| Formula | Space group | Theory | Remark | Relative energy vs. the R3m polymorph [meV per atom] |
|---|---|---|---|---|
| rock-salt SiC | Fm-3m | TPSS | doubtful: it includes the strain energy of another functional's geometry | 703.4 |